crystal, space group, case, lab value, method, remark, result
Zr2WVC4, -, "(11-20)-oriented slab, film thickness ~8 Å", -, DFT-HSE06, -, electronic density of states near the Fermi level (within about 0.2 eV) 0.245 states/eV per atom
Pb6CdSnS8, P2/m, -, -, HISS, -, calculated largest energy gap near the Fermi level 0.655 eV; calculated gap between the highest occupied and lowest unoccupied levels 0.655 eV
La8P4S3, C2/m, -, -, r2SCAN+D4, -, volume per atom 28.1 Å3/atom
LaCo2SiN, Cmcm, -, -, DFT-PBEsol, -, electronic density of states near the Fermi level (within about 0.4 eV) 0.788 states/eV per atom; electron spin polarization in an energy window around E_F 5.68 %; Voigt–Reuss–Hill shear modulus 83.28 GPa; aggregate Young's modulus Y (VRH) 214.8 GPa; highest zone-center phonon frequency of the computed cell 731.8 cm⁻¹; maximum local spin moment 0.339 μB
wurtzite zinc(II) sulfide, -, "Zn-site Zr, substitution level 1/18", "undoped ZnS (2H, P63mc): band gap = 3.91 eV (2 K, gap at Gamma)", AM05, "doubtful: the moment doesn't fit the electron count, so bands are partly filled on this k-mesh", calculated largest energy gap near the Fermi level 2.254 eV; calculated gap between the highest occupied and lowest unoccupied levels 0.000 eV
BiSeBr (bismuth selenide bromide), P6_3mc, "two-dimensional crystal, 3L", -, PET-MAD-S 1.6+D3(BJ) (machine-learned potential), -, cleaving energy 0.29 J m-2
ordered Mg0.5Cd0.5O, Pmmn, "(010) surface plane, 6.7-Å-thick slab", -, DFT-PBEsol, -, electron affinity χ 3.71 eV
ordered PdSe0.75S1.25, P3m1, -, -, rVV10, -, formation energy per atom -0.29 eV/atom
CaMg2PAs, P3m1, "neutral Ca vacancy, 45-atom cell, from the pure elements", -, PET-OMat-S (machine-learned potential), -, defect formation energy 4.35 eV
InSn5, Cmmm, -, -, DFT-r2SCAN, -, volume per atom 27.2 Å3/atom
Mg2Pd4In3, P-3m1, "(11-20) surface plane, 4.5-Å-thick slab", -, vdW-DF2, doubtful: it includes the strain energy of another functional's geometry, surface energy per unit area 0.43 J m-2
SeS (selenium monosulfide), P2_12_12_1, "S-site Br (site 2 of 2), substitution level 1/16", -, rVV10, -, substitution energy 0.40 eV